Computed values

When the gas-phase dissociative ionization e⁻ + Mo(MeCp)(CO) → Mo(CO) + MeCp⁺ + 2 e⁻ is calculated with PBE0-D3(BJ)//ωB97X-D3(BJ) (remark: not checked against measurements; a ground state's spin is unsure), the thermochemical threshold energy at 0 K is 11.84 eV.
When the gas-phase dissociative ionization e⁻ + AlMe2(OMe) → AlMe(OMe)⁺ + CH3 + 2 e⁻ is calculated with PBE0-D3(BJ)//ωB97X-D3(BJ) (remark: not checked against measurements), the thermochemical threshold energy at 0 K is 9.85 eV.
We ran CCSD(T)//ωB97X-D3(BJ) on the gas-phase ion-pair formation e⁻ + nPrCHO → CH2CH2CHO⁺ (much stretched) + CH3⁻ + e⁻ (parent molecule: butanal) (remark: not checked against measurements; DFT may falsely share the charge between the ion's pieces) and found that its thermochemical threshold energy at 0 K is 11.83 eV.
When the gas-phase DEA reaction NbFCl2 + e⁻ → NbFCl + Cl⁻ is calculated with CCSD(T)//ωB97X-D3(BJ) (remark: not checked against measurements), the thermochemical threshold energy at 0 K is 0.83 eV.
When dissociative electron capture by gaseous ZnFBr to give ZnBr⁻ and atomic fluorine is calculated with r2SCAN-D4//ωB97X-D3(BJ) (remark: not checked against measurements), the thermochemical threshold energy at 0 K is 2.96 eV.
When dissociative ionization of gaseous LuH by electron impact to give Lu + H⁺ + 2 e⁻ is calculated with PBE0-D3(BJ)//ωB97X-D3(BJ) (remark: not checked against measurements; includes a large, rough spin-orbit shift; an atom's spin-orbit lowering may be too small), the thermochemical threshold energy at 0 K is 16.59 eV.
When the gas-phase dissociative electron attachment e⁻ + Au(PMe3) → Au⁻ + PMe3 is calculated with PBE0-D3(BJ)//ωB97X-D3(BJ) (remark: not checked against measurements), the thermochemical threshold energy at 0 K is -0.61 eV.
When the gas-phase dissociative electron attachment e⁻ + Hf(MeCp)Me → HfMe + MeCp⁻ is calculated with PBE0-D3(BJ)//ωB97X-D3(BJ) (remark: not checked against measurements), the thermochemical threshold energy at 0 K is 2.77 eV.
We ran PBE0-D3(BJ)//ωB97X-D3(BJ) on the gas-phase dissociative electron attachment e⁻ + ZnF(acac) → ZnF + acac⁻ (acac: acetylacetonato) (remark: not checked against measurements) and found that its thermochemical threshold energy at 0 K is 1.29 eV.
When dissociative electron capture by SnCl3(NH2) in the gas phase giving SnCl3 + NH2⁻ is calculated with r2SCAN-D4//ωB97X-D3(BJ) (remark: not checked against measurements), the thermochemical threshold energy at 0 K is 2.23 eV.
We ran r2SCAN-D4//ωB97X-D3(BJ) on the gas-phase dissociative ionization e⁻ + MeCH=NH → CH3CNH⁺ + H + 2 e⁻ (parent molecule: ethanimine) and found that its thermochemical threshold energy at 0 K is 10.21 eV.
When the gas-phase ion-pair formation e⁻ + Si(NEt2)2 → Si(NEt2)⁻ + NEt2⁺ (rearranged) + e⁻ is calculated with PBE0-D3(BJ)//ωB97X-D3(BJ) (remark: not checked against measurements; a ground state's spin is unsure), the thermochemical threshold energy at 0 K is 8.23 eV.
When Si(SiH3)2⁺ formation from gas-phase SiH(SiH3)2 (e⁻ + SiH(SiH3)2 → Si(SiH3)2⁺ + H + 2e⁻) is calculated with PBE0-D3(BJ)//ωB97X-D3(BJ) (remark: not checked against measurements), the thermochemical threshold energy at 0 K is 10.85 eV.
We ran PBE0-D3(BJ)//ωB97X-D3(BJ) on Al(OSiH3)(g) + e⁻ → Al(g) + SiH3O⁻(g) (remark: not checked against measurements) and found that its thermochemical threshold energy at 0 K is 2.63 eV.
We ran PBE0-D3(BJ)//ωB97X-D3(BJ) on the gas-phase dissociative electron attachment e⁻ + SiEt(OMe) → Si(OMe)⁻ + C2H5 (remark: not checked against measurements) and found that its thermochemical threshold energy at 0 K is 2.27 eV.
When the gas-phase dissociative ionization e⁻ + Rh(Me-amd)(cod) → Rh(cod)⁺ + Me-amd + 2 e⁻ (Me-amd: N,N'-dimethylacetamidinato, cod: 1,5-cyclooctadiene) is calculated with ωB97M-V//ωB97X-D3(BJ) (remark: not checked against measurements), the thermochemical threshold energy at 0 K is 9.76 eV.